DFT results

r²SCAN+rVV10 predicts that TaI5 on clean Cu(111) (coverage 1.14 per nm², intact) has a Bader net charge on the adsorbed molecule or its fragments of -0.33 e and an adsorbate-induced work function change of 0.08 eV.
r²SCAN+rVV10 gives Me2S adsorbed on hydroxylated α-Al2O3(0001), with 15.3 bridging OH per nm² (coverage 0.73 per nm², intact) a Bader net charge on the adsorbed molecule or its fragments of 0.03 e and a shift in the local vacuum level above the surface upon adsorption of 0.01 eV.
rev-vdW-DF2 predicts that BC on Ru/Si-terminated RuSi(110) (CsCl prototype) (remark: the surface itself rearranges) has a net adsorbate charge (Bader partitioning of the electron density) of -1.50 e, an adsorption-induced work function shift Δφ for a surface area of 0.97 nm² per adsorbate of -0.10 eV and a highest-frequency harmonic mode of the adsorbate of 935 1/cm.
r²SCAN+rVV10 gives SiH2I2 adsorbate on Si–CH3-functionalized α-cristobalite SiO2(101) (Si–CH3: 4.9 nm⁻²) (coverage 0.61 per nm², intact) a Bader net charge on the adsorbed molecule or its fragments of 0.03 e and a shift in the local vacuum level above the surface upon adsorption of 0.15 eV.